DFT results

| formula | space group | system | method | remark | result | experiment |
|---|---|---|---|---|---|---|
| orthorhombic NbMoReWS₈ | Pmm2, #25 | -2% biaxial strain in the (010) plane | LDA | - | density of states within about 0.4 eV of the Fermi energy 0.378 states/eV per atom; E_strain 10.50 meV per atom; mean in-plane stress (negative in compression) -5.220 GPa | - |
| Hf8C3N3 | C2/m | +2% biaxial strain in the (001) plane | optB88-vdW | - | density of states within about 0.4 eV of the Fermi energy 0.430 states/eV per atom | - |
| orthorhombic chromium diantimonide | Fdd2, #43 | - | PBE | - | density of states within about 0.4 eV of the Fermi energy 0.324 states/eV per atom; largest on-site spin moment 2.630 μ_B | CrSb2 (marcasite/loellingite type, Pnnm): ordered moment 1.94 μB (for Cr, 4 K, neutron diffraction) |
| hexagonal FeNbAs₂Cl₂ | P6̄m2, #187 | spins alternating (10-10) planes | PBE+D3(BJ) | - | density of states within about 0.4 eV of the Fermi energy 0.497 states/eV per atom; largest on-site spin moment 1.254 μ_B; total energy with respect to the ferromagnetically initialised solution -24.72 meV per Fe atom | - |
| C5Si7 | P3m1 | - | PBEsol | - | density of states within about 0.4 eV of the Fermi energy 0.181 states/eV per atom | - |
| hexagonal NbMo₃Se₈ | P6̄m2, #187 | - | r2SCAN | - | density of states within about 0.4 eV of the Fermi energy 0.207 states/eV per atom | - |
| monoclinic AuCu₅Sn₆ | C2/m, #12 | - | BLYP | - | density of states within about 0.4 eV of the Fermi energy 0.383 states/eV per atom | - |
| trigonal PbGa₄Te₇ | P3̄m1, #164 | -1.5% biaxial strain in the (0001) plane | PBE+D3(BJ) | - | density of states within about 0.4 eV of the Fermi energy 0.418 states/eV per atom; E_strain 2.954 meV per atom; mean in-plane stress (negative in compression) -1.073 GPa | - |
| HfGeNb2O8 | Pmm2 | - | r2SCAN | - | density of states within about 0.4 eV of the Fermi energy 0.417 states/eV per atom | - |
| monoclinic GeSi₃C₃Sn | Pm, #6 | +0.75% uniaxial strain along [001] | TPSS | - | density of states within about 0.4 eV of the Fermi energy 0.089 states/eV per atom | - |
| monoclinic CrMn₃O₈ | C2/m, #12 | +1.6% uniaxial strain along [001], other dimensions held | optB88-vdW | - | density of states within about 0.4 eV of the Fermi energy 0.320 states/eV per atom; spin polarization P close to the Fermi level -37.33 %; largest on-site spin moment 2.491 μ_B | - |
| HfNb3S8 | C2/m | - | rev-vdW-DF2 | - | density of states within about 0.4 eV of the Fermi energy 0.466 states/eV per atom | - |
| rhombohedral Li₃Fe₃PdO₈ | R3̄m, #166 | +1.6% biaxial strain in the (0001) plane | PBEsol | doubtful: two programs disagree under PBEsol | density of states within about 0.4 eV of the Fermi energy 0.386 states/eV per atom | - |
| trigonal HfTi₄Se₁₀ | P3̄m1, #164 | at 1.5 GPa | WC | - | density of states within about 0.4 eV of the Fermi energy 0.293 states/eV per atom | - |
| hexagonal ZnC₁₂ | P6/mmm, #191 | on the lattice of LiC12 | GFN1-xTB (tight binding) | - | density of states within about 0.4 eV of the Fermi energy 0.162 states/eV per atom | - |
| rhombohedral CaTi₄S₈ | R3̄m, #166 | - | rSCAN | - | density of states within about 0.4 eV of the Fermi energy 0.450 states/eV per atom | - |
| monoclinic KLiMn₃Se₆ | C2, #5 | at 12 GPa | AM05 | - | density of states within about 0.4 eV of the Fermi energy 0.560 states/eV per atom; spin polarization P close to the Fermi level -23.56 %; largest on-site spin moment 2.027 μ_B | - |
| monoclinic Pt₇PdGeSi₇ | Pm, #6 | - | PBEsol | - | density of states within about 0.4 eV of the Fermi energy 0.266 states/eV per atom | - |
| orthorhombic Ni₈GeSi₃ | Imm2, #44 | - | r2SCAN+rVV10 | - | density of states within about 0.4 eV of the Fermi energy 0.487 states/eV per atom | - |
| trigonal Sn₆S | P3̄1c, #163 | -0.5% biaxial strain in the (0001) plane | vdW-DF | - | density of states within about 0.4 eV of the Fermi energy 0.502 states/eV per atom | - |
| orthorhombic ScTaIn₂ | Cmmm, #65 | - | PBEsol | - | density of states within about 0.4 eV of the Fermi energy 0.658 states/eV per atom | - |
| tetragonal W₃MoGe₃Si₅ | P4mm, #99 | -1.2% biaxial strain in the (001) plane | PBEsol | - | density of states within about 0.4 eV of the Fermi energy 0.177 states/eV per atom; E_strain 6.197 meV per atom; mean in-plane stress (negative in compression) -5.947 GPa | - |
| tetragonal Fe₂PtPd | P4/mmm, #123 | spins alternating (001) planes | PBE | - | density of states within about 0.4 eV of the Fermi energy 0.971 states/eV per atom; largest on-site spin moment 2.997 μ_B; total energy with respect to the ferromagnetically initialised solution 42.21 meV per Fe atom | - |
| Ir3CuAl12 | Pmm2 | - | PBE | - | density of states within about 0.4 eV of the Fermi energy 0.263 states/eV per atom | - |
| orthorhombic molybdenum tetraboride | Pnnm, #58 | on the lattice of CrB4 | rev-vdW-DF2 | - | density of states within about 0.4 eV of the Fermi energy 0.075 states/eV per atom | - |
| orthorhombic NbWO₄ | Pmn2₁, #31 | +1.5% shear strain between [100] and [001] | PBE | - | density of states within about 0.4 eV of the Fermi energy 0.416 states/eV per atom | - |
| TaMo3S6Se2 | Pm | +2% biaxial strain in the (001) plane, other dimensions held | optB88-vdW | doubtful | density of states within about 0.4 eV of the Fermi energy 0.244 states/eV per atom | - |
| beta-elemental tantalum | P4₂/mnm, #136 | -2% uniaxial strain along [001] | PBEsol | - | density of states within about 0.4 eV of the Fermi energy 0.850 states/eV per atom; E_strain 5.054 meV per atom; uniaxial normal stress (compression negative) -4.280 GPa | - |
| Ni4Cu3Sn7 | P3m1 | on the lattice of Ni4Cu3In7 | LDA | - | density of states within about 0.4 eV of the Fermi energy 0.745 states/eV per atom; spin polarization P close to the Fermi level -10.12 %; largest on-site spin moment 0.225 μ_B | - |
| monoclinic RuCo₃NiSi₁₀ | Cm, #8 | at 8 GPa | vdW-DF-cx | doubtful: the cells may differ in a second way, such as a distortion that only some of them made, so their differences needn't come from the stated change | density of states within about 0.4 eV of the Fermi energy 0.276 states/eV per atom | - |
| CrSe2 | Fd-3m | - | r2SCAN+rVV10 | - | density of states within about 0.4 eV of the Fermi energy 0.545 states/eV per atom; spin polarization P close to the Fermi level 52.13 %; largest on-site spin moment 2.882 μ_B; ΔE vs. 1T structure 27.69 meV per atom | - |
| monoclinic ZrTa₂C₃ | P2₁/m, #11 | +1% uniaxial strain along [001] | r2SCAN | - | density of states within about 0.4 eV of the Fermi energy 0.276 states/eV per atom; E_strain 1.691 meV per atom; uniaxial normal stress (compression negative) 4.603 GPa | - |